Calculated properties

When N on As's site next to S on As's site in zinc-blende GaAs (F-43m) (charge +1, Cs symmetry, atom: the defect's N, with 4 Ga as neighbours) is calculated with DFT (r2SCAN) (remark: the cell may be too small), the Einstein frequency along the stiffest axis (all other atoms fixed) is 461 cm-1, the Einstein-oscillator wavenumber ν̃_E for one atom vibrating along its second-stiffest axis in an otherwise rigid lattice is 437 cm-1 and the lowest principal Einstein frequency of the atom with the rest of the lattice held fixed is 416 cm-1.